Simulation summary

When substitutional Ta on the Zn site (Ta_Zn) in ZnInGaO4 (indium gallium zinc oxide) (space group R3m, No. 160) (ordered host, defect in charge state +3) is calculated with PBEsol (partly with r²SCAN force constants) + T-matrix (remark: not checked against measurements; the defect's scattering is probably a little low; a charged defect's resonance can depend on the cell's size; the real, disordered material conducts heat much less well), the lowest resonant phonon-scattering frequency, sharp or broad, from the scattering phase shifts is 1.9 THz.
We ran PBEsol ΔSCF on r²SCAN+rVV10 geometries on a surface F atom (bonded to Zn, and to Al of the adsorbate; 0.1 Å above the adsorbate-free surface's top heavy atom) beside reacted AlCl3 (split into AlCl2 (on F and O) and Cl (on Zn)) on fluorinated wurtzite ZnO(10-10), with 11.9 F per nm² (coverage 0.75 per nm²) (remark: its lab check passed, but had no case like this; the surface is metastable, as it has a lower form; other products may be lower) and found that its F 1s binding energy (referenced to the vacuum level of the adsorbate-free surface, calibrated to one measured line) is 692.20 eV.
We ran DFT (PBEsol) on NiSi (MnP-type) (101) twin GB with O interstitials (number of solute atoms per unit GB area = 0.99 nm⁻²) (remark: not checked against measurements; a lower structure may exist) and found that its segregation energy from the same sort of site in bulk NiSi (negative if bound) at the most stable site is -1.75 eV.
When Cl at a vacancy trap on the Mo sublattice of MoSi2 (molybdenum disilicide) (space group I4/mmm, No. 139) (Cl adjacent to 5 Si) is calculated with r2SCAN meta-GGA, the lowest of the three local vibrational mode energies of Cl (host atoms fixed) is 27 meV, the Cl LVM energy (middle of 3 modes, fixed host) is 27 meV and the highest vibrational mode energy ħω of Cl (host atoms fixed) is 49 meV.
When an O atom (bonded to 1 In and 3 Zn; 3.16 Å from the defect) at interstitial H (charge -1; as a hydroxyl; nearest metals Zn at 2.6 Å, In at 2.7 Å, Ga at 2.8 Å, Zn at 2.8 Å and In at 2.8 Å) in amorphous In-Ga-Zn oxide (In:Ga:Zn = 5:1:6) is calculated with r2SCAN meta-GGA (remark: such values missed their lab check; a learned potential made the glass; it may ionize in a larger cell; metals trap two of the electrons, and in HSE06 such forms are almost never as stable as charge +1; the sign means little, as η is near 1), the C_Q(¹⁷O) is 3.11 MHz and the electric-field-gradient (EFG) asymmetry η is 0.92.
We ran r²SCAN with semicore states on a Ga atom (bonded to 4 O at 1.82 to 1.88 Å) (the lower in coupling of 2 such) in amorphous In-Ga-O with In:Ga = 1:2 (quenched structure 8, no defects) (remark: such values missed their lab check; a learned potential made the glass) and found that its ⁷¹Ga C_Q is 13.7 MHz.
When S on O's site next to a vacancy of O in β-Ga2O3 (space group C2/m) (on the O site with 3 Ga neighbours at a mean 1.91 Å and the O site with 4 Ga neighbours at a mean 2.01 Å, net spin 1 μB at charge +3 and 0 μB at charge +2) is calculated with r2SCAN meta-GGA (remark: one charge is never the lowest (negative U); the same atoms are lower as another defect; the pair isn't bound at some charges; one charge would lose its carrier to a band; such values missed their lab check), the effective vibrational quantum ħΩ at charge +3 along the generalized coordinate Q between charge states +3 and +2 is 28 meV, the lattice relaxation energy in charge state +2, starting from the relaxed structure of charge state +3 is 1.18 eV, the Huang-Rhys parameter for charge state +2, from the relaxed geometry of charge state +3 is 28, the effective vibrational quantum ħΩ at charge +2 along the generalized coordinate Q between charge states +3 and +2 is 37 meV and the photoluminescence linewidth at 0 K for recombination of a conduction-band electron with the defect in charge state +3 is 0.58 eV.
When Cl in an interstitial position (Cl_i) in RuTi (space group Pm-3m, No. 221) (most stable position, Cl coordination: 2 Ru + 4 Ti) is calculated with r2SCAN meta-GGA (remark: rough, from a coarse k-mesh), the V_rel is 21.6 Å^3.
When a Si vacancy near the Al2O3/Si(001) interface (0.4 Å into the Si from interface 2, the lower (001) face of Si against Al2O3, at a site bonded to 2 O + 2 Si) is calculated with HSE06 hybrid DFT (remark: one site in one model; one charge is only metastable; includes a wider rearrangement of the stack; the carrier is trapped on other atoms nearby; its rebonding leaves an atom further out short of a bond; not converged with the cell's size; this method missed its lab check; includes rebonding), the ε_vert(+1→0) − EV(Si) is 0.76 eV, the relaxation energy after the vertical transition from charge +1 to 0 is 1.01 eV and the mass-weighted structural difference between the equilibrium geometries in charge states +1 and 0 is 7.7 amu^½ Å.
When substitutional Ta on the Al site (Ta_Al) in wurtzite aluminum nitride (charge state +1, 1 unpaired electron) is calculated with HSE06 hybrid DFT (remark: from a small supercell, whose images affect the defect strongly), the Ta–N interatomic distance (2 closest N neighbours) is 1.96 angstrom, the Ta–N distance (3rd nearest N atom) is 2.02 angstrom and the separation between tantalum and its 4th closest neighboring nitrogen atom is 2.08 angstrom.
When a Zn atom (bonded to 4 O; to 3 O without the defect; 2.59 Å from the defect) at an O vacancy with one H 2.1 Å away (charge +1; as H on metal; the missing O was bonded to 3 Ga; the metals nearest to the vacant site are Ga at 1.9 Å, Ga at 2.2 Å, Ga at 2.4 Å, Zn at 2.6 Å and Zn at 2.7 Å) in amorphous Ga-Zn oxide (Ga:Zn = 1:2) is calculated with r2SCAN meta-GGA (remark: such values missed their lab check; a learned potential made the glass), the nuclear quadrupole coupling constant C_Q of ⁶⁷Zn is 34.7 MHz and the electric-field-gradient (EFG) asymmetry η is 0.34.
When the post-reaction complex of the ligand exchange NiCl2 + AlI3 → NiClI + AlClI2 in the gas phase (on the triplet surface) is calculated with ωB97X-D3(BJ) (ωB97X-V for some structures), the molar entropy at 298 K and 1 bar referenced to the isolated reactants is -150.5 J/(mol K).
We ran HSE06 hybrid DFT on substitutional N on the O site (N_O) in cassiterite (tin dioxide) (net spin moment: 1 μB for charge 0, 0 μB for charge -1) (remark: such values missed their lab check) and found that its 0 K emission peak width (FWHM) for capture of a VBM hole by the -1 charge state is 0.51 eV.
We ran HISS on substitutional F on the O site (F_O) in ordered Hf0.5Zr0.5O2 (space group Pc, No. 7) (O site, 1 Hf + 2 Zr neighbours at a mean 2.11 Å, net moment 1 μB at charge 0 and 0 μB at charge -1) (remark: such values missed their lab check) and found that its vertical defect-to-conduction-band transition energy, initial charge -1 is 1.74 eV.
When a surface O atom (bonded to H and In, and to Ga of the adsorbate; 0.7 Å above the adsorbate-free surface's top heavy atom) beside the adsorbed product of the step O-H* + GaMe3 → O-GaMe2* + CH4 on bixbyite (Ia-3) In2O3 with a hydroxylated (111) face carrying bridging OH at an areal density of 3.4 nm⁻² (adsorption density 0.56 nm⁻²) is calculated with r²SCAN ΔSCF on r²SCAN+rVV10 geometries (remark: its lab check passed, but had no case like this; the product may have lower forms), the O 1s binding energy (referenced to the vacuum level of the adsorbate-free surface, calibrated to one measured line) is 535.92 eV, the O 1s BE shift from the substrate signal is 2.05 eV, the ΔBE_initial(O 1s) vs. substrate peak is 0.65 eV and the core-hole screening contribution to the O 1s BE shift relative to the substrate signal is 1.40 eV.
When the reactant complex (RC) of the protolysis Al(CH3)2Cl(g) + CH3SH(g) → Al(CH3S)(CH3)2(g) + HCl(g) (in the singlet electronic state) is calculated with ωB97X-D3(BJ), the separation of the hydrogen and chlorine atoms between which the reaction forms a bond is 3.23 angstrom and the Mayer bond order of the H–Cl bond formed in the reaction is 0.00.
We ran BEEF-vdW on rev-vdW-DF2 geometries on an ordered monolayer of the phosphonic acid C10H6F17O3P (R-PO(OH)2 → RPO3H* + H*, R = 1H,1H,2H,2H-perfluorodecyl, H* on a surface anion) on adsorbate-free rutile-type TiO2(110) (2.61 molecules/nm², 1 per cell) (remark: this kind of calculation missed its lab check; sensitive to the slab's thickness; such changes were mostly too negative) and found that its ΔWF upon coating (vacuum-level offset, band bending not included) is 0.33 eV.
When the reaction Zr(CH3O)* → Zr* + CH3O* on Si-terminated ZrSi2(021) (axes c < a < b) is calculated with RPBE//rev-vdW-DF2 (remark: this method puts whole depositions too far uphill), the reaction energy at infinite separation of the adsorbed species is 0.79 eV.
We ran HSE06 on r²SCAN geometries on an extra Co atom in amorphous Si4O5N2 (mean over cells' lowest sites) (remark: not checked against measurements; a learned potential made the glass; charge or spin leaves the guest in some cells; an electronic state is unsure; inside a band) and found that its transition level ε(+2/+3) measured from the VBM is -1.01 eV.
We ran PBEsol on r²SCAN+rVV10 geometries on the short-circuited Pt/o-Hf0.5Zr0.5O2/Pt heterostructure (polar Pca2_1 phase, all layers (111)-oriented) (6 cation planes thick, ordered alloy, fcc Pt strained to fit the film, abrupt single-domain model, polarization counted from cubic fluorite, with Y in place of all the outermost cations and 1/2 O removed for each outermost cation at its top interface, at the bottom electrode) (remark: the same calculation in r2SCAN+rVV10 missed its lab check; an electrode reconstructed; includes any change in the interface's bonding) and found that its Φn(P away from electrode) − Φn(P toward electrode) is -0.05 eV.
When a vacancy–S defect pair (V_Hf–S_O) in monoclinic hafnium oxide (charge -1, spin 1/2, on the O site with 3 Hf at a mean 2.08 Å, about C1 symmetry, nucleus: Hf with 7 O at 1.98 to 2.24 Å, 3.82 Å from the atom with the most spin) is calculated with PBEsol on HSE06 geometries (remark: this charge is never the stable one; the isotropic part lacks core polarization), the ¹⁷⁷Hf isotropic hyperfine parameter a_iso is -2.57 MHz and the ¹⁷⁷Hf dipolar HFC A_dip (A∥ = A_iso + 2A_dip) is 0.84 MHz.
When interstitial O in amorphous In-Ga oxide (In:Ga = 3:1) (at a site where it rests at charge 0 as a peroxide ion, with O bonded to In at 2.11 Å, In at 2.13 Å, and O bonded to In at 2.12 Å, Ga at 2.14 Å) is calculated with HSE06 hybrid DFT (remark: a learned potential made the glass; not checked against measurements, and a related check on crystals missed; one site in one model; includes a lasting rearrangement of the glass), the transition level ε(-2/0) measured from the VBM is 1.44 eV.
We ran HISS + one-dimensional multiphonon theory with HSE06 coupling on vanadium (V, which isn't a vacancy) on B's site in cubic BAs (space group F-43m) (net spin 2 μB at charge 0 and 3 μB at charge -1, in a metastable form at charge -1) (remark: from an extrapolated curve; such values missed their lab check badly, and real capture can be far faster) and found that its electron capture cross-section σn at 300 K via direct multiphonon emission, defect charge q = 0 before capture is 2.8e-15 cm².
We ran r2SCAN meta-GGA on an O atom (bonded to 1 Ga and 2 Zn; 3.11 Å from the defect) at an O vacancy with one H 4.0 Å away (charge -1; as H on metal; the missing O was bonded to 2 Ga and 2 Zn; the metals nearest to the vacant site are Ga at 1.3 Å, Zn at 1.8 Å, Zn at 2.1 Å, Zn at 3.2 Å and Zn at 3.4 Å) in amorphous Ga-Zn-O with Ga:Zn = 1:1 (remark: not checked against measurements; a learned potential made the glass; metals trap two of the electrons; without the cell's charged background, about 0.2 eV higher per unit of positive charge; with the core hole its sign may differ) and found that its initial-state ΔBE(O 1s) vs. the O mean in the defect-free film is -0.47 eV and its initial-state ΔBE(O 1s) vs. the same atom without the defect is 0.07 eV.